Simulation summary

Calculations on the (10-11) facet of NbFe6Ge6 (No. 191) with DFT (r2SCAN) yield an E_surf of 1.36 J/m2.